DFT results

| formula | symmetry | system | functional | remark | result |
|---|---|---|---|---|---|
| bare NiAl(110) surface | - | Cl atom (bonded to Ni and 2 Al of the surface) of reacted SiH3Cl (split into SiH3 (on Ni) and Cl (on Al and Ni)), adsorbed at an areal density of 1.08/nm² | PBEsol ΔSCF on r2SCAN+rVV10 geometries | its lab check passed, but had no case like this; other products may be lower | Cl 2p3/2 core-electron binding energy (CEBE) from E_F on a scale anchored to one measured line 198.79 eV |
| methylated a-SiO2 representing SiOCH, with surface densities of 2.8 nm⁻² for Si-CH3 and 1.4 nm⁻² for OH | - | reaction C2H3O2* + H2 → AcOH + H* at a full inhibitor layer of acetic acid (bound by AcOH + OH* → C2H3O2* + H2O; 0.7 per nm²), 10 Pa gas pressure, 1.45 nm² cell | transition-state theory on optB88-vdW//r2SCAN+rVV10 | r2SCAN+rVV10 missed its lab check on layers' densities and losses; one patch of a glass that a learned potential made; the slab may have a lower form | log₁₀ of the net reaction rate per surface site (s⁻¹) at 150 °C, side reactions ignored -15.7; log₁₀ of the net reaction rate per surface site (s⁻¹) at 250 °C, side reactions ignored -12.3; log₁₀ of the net reaction rate per surface site (s⁻¹) at 350 °C, side reactions ignored -9.9; log₁₀ of the net reaction rate per surface site (s⁻¹) at 450 °C, side reactions ignored -8.3 |
| β-Si3N4 | P6_3/m | C_Si-V_Si pair, charge 0, spin 1, about C1 symmetry, nucleus: Si with 4 N at 1.70 to 1.84 Å, 3.02 Å from the atom with the most spin | r2SCAN on HSE06 geometries | the ground state is unsure | N↑ − N↓ in the atom's Voronoi cell -0.002 electrons |
| amorphous HfO2 surface bearing 6.7 OH groups per nm² | - | reaction O-H* + HfI4 → O-HfI3* + HI at a full inhibitor layer of bis(dimethylamino)dimethylsilane (bound by SiMe2(NMe2)2 + H* → SiC4H12N* + C2H7N; 1.7 per nm²), less one molecule per cell,, 10 Pa gas pressure, 1.19 nm² cell | transition-state theory on rev-vdW-DF2//r2SCAN+rVV10 | not checked against measurements; from a constrained structure, not a true saddle; one patch of a glass that a learned potential made; other bonds change too; the top may be a constrained point on the way into the layer; with estimated vibrations | log₁₀ of the net reaction rate per surface site (s⁻¹) at 150 °C, side reactions ignored 4.0; log₁₀ of the net reaction rate per surface site (s⁻¹) at 250 °C, side reactions ignored 3.9; log₁₀ of the net reaction rate per surface site (s⁻¹) at 350 °C, side reactions ignored 3.5 |
| silicon impurity at the Σ5 (310)[001] symmetric tilt boundary in fcc aluminum | - | sitting substitutionally on Al positions, solute excess counted as 3.96 solute atoms per nm² | PBEsol + Landauer transport | the same calculation in r2SCAN missed its lab check on pure metals' clean boundaries; may not be converged | added area-specific resistance vs. the undoped boundary 0.012 fΩ m²; specific resistance (resistance × area) 0.330 fΩ m²; average probability of electron reflection 33.3 %; Landauer conductance per unit cross-sectional area 1.011 ×10¹⁵ S/m² |
| bare W(110) surface | - | MoOF4 adsorbed, 1.13 nm² supercell | transition-state theory on rev-vdW-DF2//r2SCAN+rVV10 | this method missed its lab check on desorption; the adsorbed molecule has a nearly broken bond | Arrhenius activation energy for molecular desorption (250 °C) 3.48 eV; log10 of the rate coefficient for molecular desorption in s⁻¹ at 150 °C -23.7; log10 of the rate coefficient for molecular desorption in s⁻¹ at 250 °C -15.8; log10 of the rate coefficient for molecular desorption in s⁻¹ at 350 °C -10.4; log10 of the rate coefficient for molecular desorption in s⁻¹ at 450 °C -6.5 |
| neutral Ca atom interacting with a neutral Ti atom in vacuum | - | vs. E_cm, classical scattering on the repulsive part of V(r), lowest state found | scalar-relativistic r2SCAN | not checked against measurements | diffusion cross section at 100 eV 3.35 Å²; diffusion cross section at 300 eV 1.93 Å²; diffusion cross section at 1000 eV 0.962 Å²; diffusion cross section at 3000 eV 0.443 Å² |
| e + GaH2(NH2) → H + GaH(NH2)+ + 2e (dissociative ionization, gas phase) | - | - | ωB97M-V//ωB97X-D3(BJ) | not checked against measurements | thermodynamic energy threshold E_thr at 0 K 10.22 eV |
| neutral He atom interacting with a neutral Ta atom in vacuum | - | lowest-energy state found, with respect to the isolated atoms | scalar-relativistic MP2 | not checked against measurements; lacks spin-orbit coupling, which matters here | V(r = 3.25 Å) 0.042 eV |
| am-InGaZnO4 | - | H atom (neighbours In at 1.80 Å (which has 4 O), Zn at 1.93 Å (4 O); nearest O at 2.69 and 2.73 Å) at an O vacancy holding one H (charge -1; as H on metal; the missing O was bonded to 2 In and 2 Zn; nearest metals In at 2.0 Å, Zn at 2.0 Å, In at 2.5 Å, Zn at 2.8 Å and Ga at 3.6 Å) | LAK on r2SCAN geometries | such values missed their lab check, which had only other elements; a learned potential made the glass; it may ionize in a larger cell; metals trap two of the electrons, and in HSE06 such forms are almost never as stable as charge +1 | electric quadrupole coupling constant C_Q of the ²H nucleus 0.050 MHz; quadrupolar asymmetry 0.37 |
| adlayer of CoCp on Co/Si-terminated CoSi2(110) | - | surface cell area 1.21 nm² | RPBE//rev-vdW-DF2 | not checked against measurements | adlayer formation energy per adsorbate at 0.8/nm², with bulk Co, gaseous CH4 and gaseous H2 as reference states 5.79 eV; adlayer formation energy per adsorbate at 1.6/nm², with bulk Co, gaseous CH4 and gaseous H2 as reference states 5.44 eV; adlayer formation energy per adsorbate at 2.5/nm², with bulk Co, gaseous CH4 and gaseous H2 as reference states 5.87 eV; adlayer formation energy per adsorbate at 3.3/nm², with bulk Co, gaseous CH4 and gaseous H2 as reference states 6.28 eV |
| Si | - | C_Si-Cl_i pair, charge -1, Cs but nearly C3v symmetry, local vibrational mode: the 2nd highest of 3 | HSE06 at r2SCAN's lattice | - | vibrational wavenumber in the harmonic approximation using a cell with 64 sites and a single k point 712 1/cm |